Si on Mo's site in a stack of monoclinic HfO2(010) between Mo(110) electrodes with 5.6 more O per nm², electrode termination layer at interface 1, bonded to 9 Mo and 2 O atoms, sheet density 9.4×10¹³/cm² | HSE06 hybrid DFT (remark: one site in one model; includes another atom's leaving its site; includes a wider rearrangement of the stack; a hybrid's energy for a metal is a doubtful reference; not checked against measurements) | formation energy at the electrode's Fermi level (against Si and bcc Mo): -0.86 eV
interstitial F in a stack of amorphous HfO2 between TiN(001) electrodes, 1.7 Å from the electrode's outer plane at interface 1, 8.6×10¹³ per cm² | r2SCAN meta-GGA (remark: one site in one model; includes a wider rearrangement of the stack; not checked against measurements) | formation energy with E$_{F}$ at the electrode Fermi level, relative to F$_{2}$ molecules: -4.40 eV
Al on W's site in a stack of amorphous Al2O3 between W(110) electrodes with 6.2 more O per nm², in the electrode's outer plane at interface 1, at a site bonded to 2 O + 6 W, 8.8×10¹³ per cm² | LAK (remark: one site in one model; includes a wider rearrangement of the stack; not checked against measurements) | formation energy at the electrode's Fermi level (against fcc Al and bcc W): -0.82 eV
Ti vacancy in a stack of amorphous SiO2 between TiN(001) electrodes with 1.7 more O per nm², electrode plane in contact with the oxide, interface 1, first shell of 5 N, defect coverage 8.6×10¹³ cm⁻² | LAK (remark: one site in one model; not checked against measurements) | formation energy at the electrode's Fermi level (against hcp Ti): 3.11 eV